1. tetragonal hafnium(IV) oxide, interstitial tantalum: DD-RSH-CAM (remark: this charge state isn't settled) distance from the Ta atom to its nearest neighbour, O (charge +5) 1.94 Å, distance from the Ta atom to its nearest neighbour, O (charge +3) 2.14 Å, distance from the Ta atom to its nearest neighbour, O (charge +2) 2.14 Å, distance from the Ta atom to its nearest neighbour, O (charge +1) 2.16 Å
2. lead(II) zirconate (PbZrO3) (Pbam), tantalum-for-lead substitution, on the 4h site with 8 O neighbours at a mean 2.73 Å: r2SCAN meta-GGA (remark: this charge state isn't settled) distance from the Ta atom to its nearest neighbour, O (charge +3) 1.95 Å, displacement of the Ta atom from the lattice site (charge +3) 0.49 Å, distance from the Ta atom to its nearest neighbour, O (charge +2) 1.98 Å, displacement of the Ta atom from the lattice site (charge +2) 0.53 Å, distance from the Ta atom to its nearest neighbour, O (charge +1) 1.95 Å, displacement of the Ta atom from the lattice site (charge +1) 1.32 Å
3. trigonal yttrium oxide fluoride, interstitial tantalum: HSE06 hybrid DFT distance from the Ta atom to its nearest neighbour, O (charge +5) 1.98 Å, distance from the Ta atom to its nearest neighbour, O (charge +3) 2.19 Å, distance from the Ta atom to its nearest neighbour, O (charge +2) 2.23 Å, distance from the Ta atom to its nearest neighbour, O (charge +1) 2.26 Å
4. rutile TiO2 (P42/mnm), interstitial Ta: r2SCAN meta-GGA (remark: this charge state isn't settled) distance from the Ta atom to its nearest neighbour, O (charge +4) 1.88 Å
5. A-type lanthanum sesquioxide, tantalum-for-lanthanum substitution: DD-RSH-CAM distance from the Ta atom to its nearest neighbour, O (charge -3) 1.95 Å, displacement of the Ta atom from the lattice site (charge -3) 0.46 Å, distance from the Ta atom to its nearest neighbour, O (charge -4) 1.96 Å, displacement of the Ta atom from the lattice site (charge -4) 0.46 Å
6. rutile germanium(IV) oxide (P42/mnm), tantalum-for-germanium substitution: DD-RSH-CAM distance from the Ta atom to its nearest neighbour, O (charge +1) 1.95 Å, displacement of the Ta atom from the lattice site (charge +1) 0.00 Å, distance from the Ta atom to its nearest neighbour, O (charge 0) 1.99 Å, displacement of the Ta atom from the lattice site (charge 0) 0.00 Å
7. α-SnO (P4/nmm), Ta on Sn's site: DD-RSH-CAM distance from the Ta atom to its nearest neighbour, O (charge +2) 1.93 Å, displacement of the Ta atom from the lattice site (charge +2) 0.34 Å, distance from the Ta atom to its nearest neighbour, O (charge +1) 1.94 Å, displacement of the Ta atom from the lattice site (charge +1) 0.45 Å
8. cuprite (red copper oxide), tantalum-for-copper substitution: r2SCAN meta-GGA distance from the Ta atom to its nearest neighbour, O (charge +3) 1.91 Å, displacement of the Ta atom from the lattice site (charge +3) 1.02 Å, distance from the Ta atom to its nearest neighbour, O (charge 0) 1.84 Å, displacement of the Ta atom from the lattice site (charge 0) 0.69 Å, distance from the Ta atom to its nearest neighbour, O (charge -1) 1.80 Å, displacement of the Ta atom from the lattice site (charge -1) 0.49 Å
9. hafnium zirconate (HfZrO4) (Cmmm), interstitial tantalum: r2SCAN meta-GGA distance from the Ta atom to its nearest neighbour, O (charge -2) 2.19 Å, distance from the Ta atom to its nearest neighbour, O (charge -3) 2.19 Å
10. Si2ON2 (Cmc21), interstitial Ta: DD-RSH-CAM distance from the Ta atom to its nearest neighbour, O (charge +4) 2.05 Å, distance from the Ta atom to its nearest neighbour, O (charge +3) 2.09 Å, distance from the Ta atom to its nearest neighbour, O (charge +2) 2.22 Å, distance from the Ta atom to its nearest neighbour, O (charge +1) 2.28 Å, distance from the Ta atom to its nearest neighbour, N (charge 0) 2.27 Å, distance from the Ta atom to its nearest neighbour, N (charge -1) 2.19 Å
11. IGZO (ZnInGaO4) (R3m), tantalum-for-indium substitution: HSE06 hybrid DFT distance from the Ta atom to its nearest neighbour, O (charge +2) 1.99 Å, displacement of the Ta atom from the lattice site (charge +2) 0.05 Å
12. tetragonal PbTiO3 (P4mm), interstitial Ta: DD-RSH-CAM (remark: this charge state isn't settled) distance from the Ta atom to its nearest neighbour, O (charge 0) 1.92 Å, distance from the Ta atom to its nearest neighbour, O (charge -1) 1.95 Å
13. ferroelectric lithium metaniobate, tantalum-for-niobium substitution: HSE06 hybrid DFT distance from the Ta atom to its nearest neighbour, O (charge +4) 1.82 Å, displacement of the Ta atom from the lattice site (charge +4) 0.23 Å, distance from the Ta atom to its nearest neighbour, O (charge 0) 1.89 Å, displacement of the Ta atom from the lattice site (charge 0) 0.03 Å
14. wurtzite beryllium monoxide (P63mc), tantalum-for-beryllium substitution: HSE06 hybrid DFT distance from the Ta atom to its nearest neighbour, O (charge 0) 1.94 Å, displacement of the Ta atom from the lattice site (charge 0) 0.32 Å, distance from the Ta atom to its nearest neighbour, O (charge -1) 2.01 Å, displacement of the Ta atom from the lattice site (charge -1) 0.54 Å, distance from the Ta atom to its nearest neighbour, O (charge -3) 2.00 Å, displacement of the Ta atom from the lattice site (charge -3) 0.44 Å
15. alpha-tellurium(IV) oxide, tantalum-for-tellurium substitution: HSE06 hybrid DFT distance from the Ta atom to its nearest neighbour, O (charge +1) 1.78 Å, displacement of the Ta atom from the lattice site (charge +1) 0.25 Å, distance from the Ta atom to its nearest neighbour, O (charge -1) 1.84 Å, displacement of the Ta atom from the lattice site (charge -1) 0.12 Å
16. ferroelectric orthorhombic zirconium(IV) oxide, tantalum-for-zirconium substitution: HSE06 hybrid DFT distance from the Ta atom to its nearest neighbour, O (charge +1) 1.91 Å, displacement of the Ta atom from the lattice site (charge +1) 0.02 Å, distance from the Ta atom to its nearest neighbour, O (charge 0) 2.01 Å, displacement of the Ta atom from the lattice site (charge 0) 0.04 Å, distance from the Ta atom to its nearest neighbour, O (charge -1) 2.11 Å, displacement of the Ta atom from the lattice site (charge -1) 0.07 Å
17. tetragonal BaTiO3 (P4mm), Ta on Ba's site: DD-RSH-CAM (remark: the perfect host is probably unstable at 0 K; this charge state isn't settled) distance from the Ta atom to its nearest neighbour, O (charge +3) 1.89 Å, displacement of the Ta atom from the lattice site (charge +3) 0.98 Å, distance from the Ta atom to its nearest neighbour, O (charge +2) 1.90 Å, displacement of the Ta atom from the lattice site (charge +2) 0.99 Å
18. hafnium(IV) silicate (HfSiO4) (I41/amd), tantalum-for-hafnium substitution: HSE06 hybrid DFT distance from the Ta atom to its nearest neighbour, O (charge +1) 2.04 Å, displacement of the Ta atom from the lattice site (charge +1) 0.00 Å, distance from the Ta atom to its nearest neighbour, O (charge 0) 2.12 Å, displacement of the Ta atom from the lattice site (charge 0) 0.00 Å, distance from the Ta atom to its nearest neighbour, O (charge -1) 2.11 Å, displacement of the Ta atom from the lattice site (charge -1) 0.18 Å
19. B-diniobium pentoxide, tantalum-for-niobium substitution: HSE06 hybrid DFT (remark: this charge state isn't settled) distance from the Ta atom to its nearest neighbour, O (charge +2) 1.82 Å, displacement of the Ta atom from the lattice site (charge +2) 0.17 Å, distance from the Ta atom to its nearest neighbour, O (charge 0) 1.81 Å, displacement of the Ta atom from the lattice site (charge 0) 0.03 Å